the surface step CHCHCCHO* + O* → CHCHCCO* + OH* on the (111) face of copper was studied in harmonic transition-state theory on optB88-vdW//rev-vdW-DF2 (remark: the same calculation in rev-vdW-DF2 missed its lab check on barriers), where its base-10 logarithm of the per-site forward rate constant in s⁻¹ at 200 °C and unit coverages equals -0.7, its base-10 logarithm of the per-site forward rate constant in s⁻¹ at 300 °C and unit coverages equals 1.8, its base-10 logarithm of the per-site forward rate constant in s⁻¹ at 400 °C and unit coverages equals 3.5 and its base-10 logarithm of the per-site reverse rate constant in s⁻¹ at 300 °C and unit coverages equals -1.3.

scission of surface-bound CCC into surface-bound C2 and a carbon adatom on Rh(111) was studied in harmonic transition-state theory on RPBE//rev-vdW-DF2 (remark: the barrier may be too low, as DFT didn't follow the whole path), where its lg(k_fwd/s⁻¹) at 200 °C equals 0.7, its lg(k_fwd/s⁻¹) at 300 °C equals 2.8, its lg(k_fwd/s⁻¹) at 400 °C equals 4.4 and its base-10 logarithm of the per-site reverse rate constant in s⁻¹ at 300 °C and unit coverages equals 1.0.

the elementary step c-[SiSiSi]* → SiSiSi* on Mo(321) was studied in harmonic transition-state theory on RPBE//rev-vdW-DF2 (remark: an adsorbate's atoms are at most weakly bonded to each other; the saddle has no imaginary mode on a rigid slab), where its lg(k_fwd/s⁻¹) at 200 °C equals 10.9, its lg(k_fwd/s⁻¹) at 300 °C equals 11.2, its lg(k_fwd/s⁻¹) at 400 °C equals 11.4 and its decadic logarithm of the backward rate coefficient in s⁻¹ at 300 °C equals -1.4.

Within harmonic transition-state theory on rev-vdW-DF2, the reaction cyclo[CH2CH2CH2CH2CHCH]* → cyclo[CH2CH2CH2CHCHCH]* + H* on Ru(0001) (remark: this method missed its lab check on barriers) is found to have a lg(k_fwd/s⁻¹) at 200 °C of 12.8, a lg(k_fwd/s⁻¹) at 300 °C of 12.8, a lg(k_fwd/s⁻¹) at 400 °C of 12.8, a base-10 logarithm of the per-site reverse rate constant in s⁻¹ at 300 °C and unit coverages of 6.4 and a log10 of the reaction probability per incident gas molecule at 300 °C of 0.0.

the elementary step Al(CH3CH(CH3)O)Cl2* → AlCl2* + CH3CH(CH3)O* over γ-TiAl(110) with Al termination was studied in harmonic transition-state theory on RPBE//rev-vdW-DF2, where its lg(k_fwd/s⁻¹) at 200 °C equals 3.8, its lg(k_fwd/s⁻¹) at 300 °C equals 5.4, its lg(k_fwd/s⁻¹) at 400 °C equals 6.6, its base-10 logarithm of the per-site reverse rate constant in s⁻¹ at 300 °C and unit coverages equals 8.1 and its log10 of the reaction probability per incident gas molecule at 300 °C equals -0.6.

Within harmonic transition-state theory on RPBE//rev-vdW-DF2, the elementary step OH* → H* + O* over the silicon-terminated (10-11) facet of hexagonal MoSi2 is found to have a lg(k_fwd/s⁻¹) at 200 °C of 5.0, a lg(k_fwd/s⁻¹) at 300 °C of 6.4, a lg(k_fwd/s⁻¹) at 400 °C of 7.4 and a base-10 logarithm of the per-site reverse rate constant in s⁻¹ at 300 °C and unit coverages of 2.9.

Within harmonic transition-state theory on RPBE//rev-vdW-DF2, the elementary step ZnCl2* + * → ZnCl* + Cl* on Ir(111) is found to have a lg(k_fwd/s⁻¹) at 200 °C of 13.0, a lg(k_fwd/s⁻¹) at 300 °C of 13.1, a lg(k_fwd/s⁻¹) at 400 °C of 13.1, a base-10 logarithm of the per-site reverse rate constant in s⁻¹ at 300 °C and unit coverages of 9.6 and a log10 of the reaction probability per incident gas molecule at 300 °C of 0.0.

CH3C(CH)N(a) → CH3CCH(a) + N(a) on CoSi(100)-Co/Si was studied in harmonic transition-state theory on RPBE//rev-vdW-DF2, where its lg(k_fwd/s⁻¹) at 200 °C equals -2.4, its lg(k_fwd/s⁻¹) at 300 °C equals 0.4, its lg(k_fwd/s⁻¹) at 400 °C equals 2.4 and its base-10 logarithm of the per-site reverse rate constant in s⁻¹ at 300 °C and unit coverages equals 6.1.

Within harmonic transition-state theory on r2SCAN+rVV10//rev-vdW-DF2, the reaction of surface-bound MoO2Cl2 with one hydrogen adatom that leaves MoO2Cl and HCl adsorbed on the Mo/N-terminated (001) face of beta-phase Mo2N (remark: the same calculation in rev-vdW-DF2 missed its lab check on barriers; probably too high; only an estimate, as no saddle converged) is found to have a base-10 logarithm of the per-site forward rate constant in s⁻¹ at 200 °C and unit coverages of -13.3, a base-10 logarithm of the per-site forward rate constant in s⁻¹ at 300 °C and unit coverages of -8.3, a base-10 logarithm of the per-site forward rate constant in s⁻¹ at 400 °C and unit coverages of -4.8 and a base-10 logarithm of the per-site reverse rate constant in s⁻¹ at 300 °C and unit coverages of 12.1.

Within harmonic transition-state theory on RPBE//rev-vdW-DF2, the reaction SiCl2CH3* → SiClCH3* + Cl* on Si-terminated IrSi(011) (axes b < a < c) is found to have a lg(k_fwd/s⁻¹) at 200 °C of 12.1, a lg(k_fwd/s⁻¹) at 300 °C of 12.2, a lg(k_fwd/s⁻¹) at 400 °C of 12.2 and a base-10 logarithm of the per-site reverse rate constant in s⁻¹ at 300 °C and unit coverages of 6.5.

OSiO* → SiO* + O* on Ru/Si-terminated RuSi(110) with the CsCl structure was studied in harmonic transition-state theory on r2SCAN+rVV10//rev-vdW-DF2 (remark: the same calculation in rev-vdW-DF2 missed its lab check on barriers; the surface itself rearranges; a pose that displaces a surface atom is lower), where its lg(k_fwd/s⁻¹) at 200 °C equals 0.9, its lg(k_fwd/s⁻¹) at 300 °C equals 3.1 and its lg(k_fwd/s⁻¹) at 400 °C equals 4.6.

the reaction CuCl* → Cu* + Cl* on Al-terminated θ-CuAl2(001) precovered with 3.4 CH3CH(CH2)CH3 per nm² (in-plane cell area 1.46 nm²) was studied in harmonic transition-state theory on optB88-vdW//rev-vdW-DF2 (remark: the same calculation in rev-vdW-DF2 missed its lab check on clean surfaces' barriers; the surface itself rearranges; the layer rearranges into a higher form than its reference, and a lower one may exist; no saddle, as the path falls straight to the products), where its lg(k_fwd/s⁻¹) at 200 °C equals 10.2, its lg(k_fwd/s⁻¹) at 300 °C equals 10.5, its lg(k_fwd/s⁻¹) at 400 °C equals 10.7, its base-10 logarithm of the per-site reverse rate constant in s⁻¹ at 300 °C and unit coverages equals 4.7 and its log10 of the unblocked reaction probability per gas-surface encounter at 300 °C (no blocking by the layer) equals 0.0.